{"formula": "Al2NP(11-20)", "sg": "P3m1", "case": "d_slab = 3.5 Å", "xc": "DFT-HSE06", "valence band maximum below the vacuum level [eV]": 6.35}
{"formula": "ScInN2", "sg": "P3m1", "xc": "MACE-MPA-0+D3(BJ) (machine-learned potential)", "softest optical mode frequency at q = 0 (negative if unstable) [cm⁻¹]": 111.9}
{"formula": "trirutile MgSb2O6(1 0 0)", "case": "d_slab = 9.5 Å", "xc": "DFT-r2SCAN", "valence band maximum below the vacuum level [eV]": 8.60}
{"formula": "MgO", "sg": "F-43m", "case": "neutral H interstitial (H_i), 32-atom simulation cell", "xc": "DFT-r2SCAN", "maximum host-atom displacement [angstrom]": 0.276}
{"formula": "Mg2HgZn2Te5(11-20)", "sg": "R3m", "case": "d_slab = 4.5 Å", "xc": "RPBE", "remark": "doubtful: it includes the strain energy of another functional's geometry", "surface formation energy [J/m²]": 0.15}
{"formula": "α-PbO2-type GeO2(1 0 0)", "case": "d_slab = 4.3 Å", "xc": "DFT-r2SCAN", "valence band maximum below the vacuum level [eV]": 8.50}
{"formula": "SnC(10-10)", "sg": "P63mc", "case": "9.2 Å thick hydrogen-passivated film", "xc": "HSEsol", "calculated bandgap [eV]": 2.71}
{"formula": "TiMn2 Laves phase", "case": "substitutional Hf impurity at the Ti site (Hf_Ti), 8.33% Hf doping", "xc": "DFT-PBEsol", "density of electronic states g(E) within roughly 0.4 eV on either side of the Fermi level [states/eV per atom]": 1.290}
{"formula": "AuTlI4", "sg": "P21/c", "case": "sheet, 1 layer", "xc": "PET-OMAD-S (machine-learned potential)", "remark": "doubtful: it includes the strain energy of another functional's geometry", "ΔHf [eV atom⁻¹]": -0.33}
{"formula": "TiMo3N2", "sg": "Imm2", "xc": "PET-OMAD-S (machine-learned potential)", "ΔHf [eV atom⁻¹]": -0.72}
{"formula": "orthorhombic Ag3Sn", "xc": "DFT-PBEsol", "density of electronic states g(E) within roughly 0.2 eV on either side of the Fermi level [states/eV per atom]": 0.262}
{"formula": "InAl2P3", "sg": "P3m1", "case": "(11-20) surface, 4.0 Å film", "xc": "HSEsol", "electron affinity χ [eV]": 3.50}
{"formula": "MoPO5", "sg": "P4/n", "xc": "DFT-PBEsol", "largest local spin magnetic moment μ_spin [μ_B]": 0.816}
{"formula": "Mg2PCl", "sg": "R3m", "case": "Te substituting for Cl, 1 in 7", "xc": "PBE+D3", "remark": "doubtful: the moment doesn't fit the electron count, so bands are partly filled on this k-mesh", "total spin moment per cell [μ_B]": 0.556, "largest local spin magnetic moment μ_spin [μ_B]": 0.074}
{"formula": "In5P3Sb2", "sg": "R3m", "xc": "r²SCAN+D3(BJ)-ATM", "ΔHf [eV atom⁻¹]": -0.25}
{"formula": "MgZn2CdO4", "sg": "Pm", "xc": "WC", "me* [m₀]": 0.16}
{"formula": "HfZrSiGe", "sg": "Pmn21", "xc": "PET-MAD-S 1.6 (machine-learned potential)", "remark": "without LO-TO splitting", "top zone-centre optical mode [cm⁻¹]": 336}
{"formula": "CoFe(1 1 0)", "sg": "Pm-3m", "case": "d_slab = 11.9 Å", "xc": "DFT-PBEsol", "density of electronic states g(E) within roughly 0.2 eV on either side of the Fermi level [states/eV per atom]": 0.682, "spin polarization P close to the Fermi level [%]": -53.48, "largest local spin magnetic moment μ_spin [μ_B]": 2.826}
{"formula": "SnSiO4(1 0 0)", "sg": "I-4", "case": "d_slab = 5.3 Å", "xc": "HSE06@PBE", "electron affinity χ [eV]": 4.77}
{"formula": "Ga6P5As", "sg": "P3m1", "case": "neutral As vacancy (V_As), 48-atom simulation cell", "xc": "DFT-PBEsol", "remark": "doubtful: the moment doesn't fit the electron count, so bands are partly filled on this k-mesh", "total spin moment per cell [μ_B]": 0.556, "largest local spin magnetic moment μ_spin [μ_B]": 0.034}
{"formula": "FeB-type TiSi(1 0 0)", "case": "d_slab = 9.8 Å", "xc": "PW91", "density of electronic states g(E) within roughly 0.2 eV on either side of the Fermi level [states/eV per atom]": 0.570}
{"formula": "MgZn3O4", "sg": "P3m1", "xc": "DFT-PBEsol", "V/N [Å3/atom]": 11.9}
{"formula": "La2Au2SnAs", "sg": "P-6m2", "xc": "DFT-PBE", "density of electronic states g(E) within roughly 0.2 eV on either side of the Fermi level [states/eV per atom]": 0.783}
{"formula": "Li3Ag", "sg": "Fm-3m", "xc": "optB86b-vdW", "density of electronic states g(E) within roughly 0.4 eV on either side of the Fermi level [states/eV per atom]": 0.366}